Formula, Theory, Newly formed W–Si bond distance in product 1 [Å], MBO(W–Si) for the new bond in the first product, "q_W (Hirshfeld, product 1) [e]", Second-product H–H separation for the newly formed bond [Å], "Mayer BO (new H-H bond, product 2)"
gas-phase silylation WH2Cp2 + SiHCl3 → WH(SiCl3)Cp2 + H2, ωB97X-D3(BJ), 2.47, 0.98, 0.15, 0.76, 1.00